Simulation summary

Formula	System	Theory	Remark	Vacuum level at the polarization's positive face minus that at its negative face [eV]
free-standing (101) slab of polar orthorhombic (Pca21) Hf0.5Zr0.5O2 with 4 cation layers	P ∥ c, alternating Hf/Zr planes, 1 × (OH⁻ on the P+ face, H⁺ on the P− face) adsorbed per 37 Å²	LDA on r2SCAN+rVV10 geometries	not checked against measurements; sensitive to the arrangement of H	-0.28
free-standing (111) slab of polar orthorhombic (Pca21) ZrO2 with 5 cation layers	polar axis c, in-plane lattice relaxed, with areas as cut, with 1 × (OH⁻ added on the positive face and H⁺ added on the negative face) per 46 Å² cell	r2SCAN on r2SCAN+rVV10 geometries	not checked against measurements; sensitive to the arrangement of H	-0.04